Calculated properties

Q: What does LAK + Landauer transport give for C solute at an asymmetric Σ75 (3 -4 0)/(2 -11 10) boundary (θ = 52.2°) in BCC Mo (lowest arrangement found, 5.37 solute atoms per nm²) (remark: the same calculation in r2SCAN missed its lab check on pure metals' clean boundaries)?
A: The additional specific resistance due to the solute is 0.252 fΩ m², the RA is 1.25 fΩ m², the mean probability of electron backscattering into the (3 -4 0) grain for incidence from that grain is 59.0 %, the mean probability of electron backscattering into the (2 -11 10) grain for incidence from that grain is 58.4 % and the ballistic Landauer conductance per unit area is 0.4694 ×10¹⁵ S/m².

Task: estimate the RPBE//r2SCAN+rVV10 result for the etch reaction MgO(s) + 2 Hacac(g) → Mg(acac)2(g) + H2O(g) of MgO(s) (space group Fm-3m) (remark: only r2SCAN+rVV10 has a lab check's verdict).
Answer: overall reaction energy per atom removed -0.28 eV